crystal  system  theory  remark  average length of the stretching bonds [Å]
α-cristobalite SiO2(101) with 4.9 single silanols per nm²  band of the O-H stretch of OH bonded to Si (one mode per cell) at the reacting site after the step O-H* + HfCp2Cl2 → O-Hf(C5H5)2Cl* + HCl, 1.6 nm² cell  rev-vdW-DF2  the product may have lower forms  0.973